PBEsol+DMFT at 600 K with no U on the anions predicts that iron vanadium oxide (FeV₂O₆) [C2/c, no. 15] has an E(α = 5 μm⁻¹) in DMFT (insulator) of 2.1 eV, an α(633 nm) from DMFT of 3.6 per μm, a DMFT-calculated reflectivity R at λ = 633 nm of 20 %, an Eg (paramagnetic, DMFT optics) of 1.0 eV and a solar-weighted absorptance of the 200-nm-thick insulator film from dynamical mean-field theory of 50 %.